{"formula": "the gas-phase dissociation CrOF2⁻ → CrF2 + O⁻", "xc": "ωB97M-V//ωB97X-D3(BJ)", "remark": "not checked against measurements; unsure, as CCSD(T) disagrees", "dissociation energy at 0 K [eV]": 5.56}